First-principles data

formula; symmetry; system; method; result
Mn2Ni4GaAl; P4/mmm; (001) surface, ending in half a plane of MnGa over 2 Ni; DFT-r2SCAN; "outward relaxation of surface Mn atoms relative to the slab center -0.13 Å; outward relaxation of surface Ga atoms relative to the slab center -0.26 Å"
BaSi2O5; #62; (110)-oriented surface, O termination above O and SiO; DFT-r2SCAN; outward relaxation of surface O atoms relative to the slab center -0.32 Å
mercury beryllium telluride Hg2BeTe3; #36; (110)-oriented surface, Te termination above HgBeTe; r²SCAN+rVV10; outward relaxation of surface Te atoms relative to the slab center 0.11 Å
tungsten arsenide W2As3; #12; (001)-oriented surface, WAs termination above As; DFT-r2SCAN; "outward relaxation of surface As atoms relative to the slab center 0.15 Å; outward relaxation of surface W atoms relative to the slab center -0.22 Å"
barium calcium ruthenium oxide Ba2CaRuO6; #225; (110)-oriented surface, 2 O termination above Ba2CaRuO2; DFT-r2SCAN; outward relaxation of surface O atoms relative to the slab center -0.23 Å
gallium fluoride GaF3; #167; (10-14)-oriented surface, F termination above GaF; DFT-r2SCAN; outward relaxation of surface F atoms relative to the slab center 0.45 Å
C6H8KN5O2; C2/c; (100) surface, ending in H over H and H; r²SCAN+rVV10; outward relaxation of surface H atoms relative to the slab center 0.07 Å
Zn4B6O12S; #217; (110)-oriented surface, a half layer of B termination above 2 O; DFT-r2SCAN; outward relaxation of surface B atoms relative to the slab center -0.24 Å
Rb3Er(PO4)2; #164; (0001)-oriented surface, a half layer of Rb termination above O; DFT-r2SCAN; outward relaxation of surface Rb atoms relative to the slab center -0.36 Å
Sr-Mg-In compound Sr3Mg2In; #164; (10-10)-oriented surface, Sr2MgIn termination above Sr2Mg2; DFT-r2SCAN; "outward relaxation of surface Mg atoms relative to the slab center -0.17 Å; outward relaxation of surface In atoms relative to the slab center -0.52 Å"
tantalum molybdenum nitride TaMoN; #129; (100)-oriented surface, TaMoN termination above TaMoN; DFT-r2SCAN; "outward relaxation of surface Ta atoms relative to the slab center -0.19 Å; outward relaxation of surface Mo atoms relative to the slab center -0.05 Å; outward relaxation of surface N atoms relative to the slab center -0.03 Å"
AgAl(SO4)2; #12; (001)-oriented surface, a half layer of Ag termination above O; DFT-r2SCAN; outward relaxation of surface Ag atoms relative to the slab center -0.25 Å
ZrSeS2; #11; (101)-oriented surface, S termination above ZrS, Se and S; r²SCAN+rVV10; outward relaxation of surface S atoms relative to the slab center -0.10 Å
double perovskite Sr2FeMoO6; #87; (100)-oriented surface, a half layer of O termination above a half layer of O and Sr2FeMoO2; DFT-r2SCAN; outward relaxation of surface O atoms relative to the slab center -0.17 Å
AlTi3N2 MAX phase; -; (10-10)-oriented surface, 0.5 Al (out of AlTi) termination above Ti (out of TiN), N (out of TiN), Al0.5Ti (out of AlTi) and TiN; DFT-r2SCAN; outward relaxation of surface Al atoms relative to the slab center -0.25 Å
Rh-Pd-In compound Rh3PdIn4; #166; (11-20)-oriented surface, Rh3PdIn4 termination above Rh3PdIn4; DFT-r2SCAN; "outward relaxation of surface Rh atoms relative to the slab center -0.16 Å; outward relaxation of surface Pd atoms relative to the slab center -0.10 Å; outward relaxation of surface In atoms relative to the slab center 0.18 Å"
ScAg4; I4/m; (110) surface, ending in Ag over Ag and Sc; DFT-r2SCAN; outward relaxation of surface Ag atoms relative to the slab center -0.06 Å
niobium cobalt silicide Nb6Co16Si7; #225; (100)-oriented surface, a half layer of Si termination above Nb; DFT-r2SCAN; outward relaxation of surface Si atoms relative to the slab center -0.20 Å
Zr-Ni-Al compound ZrNi2Al5; #139; (114)-oriented surface, 2 Al termination above Ni; DFT-r2SCAN; outward relaxation of surface Al atoms relative to the slab center 0.06 Å
Pr5B2C5; #130; (101)-oriented surface, C termination above 2 Pr; DFT-r2SCAN; outward relaxation of surface C atoms relative to the slab center -1.95 Å
scandium hafnium nitride ScHf6N8; #225; (111)-oriented surface, a half layer of Hf termination above 4 N; DFT-r2SCAN; outward relaxation of surface Hf atoms relative to the slab center -0.22 Å
thulium copper silicide TmCuSi; #194; (10-10)-oriented surface, CuSi termination above 2 Tm; DFT-r2SCAN; "outward relaxation of surface Cu atoms relative to the slab center -0.09 Å; outward relaxation of surface Si atoms relative to the slab center -0.07 Å"
BaGa2Si2O8; C2/c; (11-1) surface, ending in GaSi over 2 O; DFT-r2SCAN; "outward relaxation of surface Ga atoms relative to the slab center -0.86 Å; outward relaxation of surface Si atoms relative to the slab center -0.56 Å"
AgSiF5; #15; (010)-oriented surface, 2 F termination above Ag; DFT-r2SCAN; outward relaxation of surface F atoms relative to the slab center -0.04 Å